Simulation summary

compound; system; functional; remark; free-surface segregation energy from a substitutional site in bulk Cu (negative if bound) (solute left where the cleavage finds it) [eV]
In at the Σ9 (114)[1-10] symmetric tilt grain boundary in fcc Cu; one solute atom per 1.08 nm²; r2SCAN meta-GGA; not checked against measurements; -1.16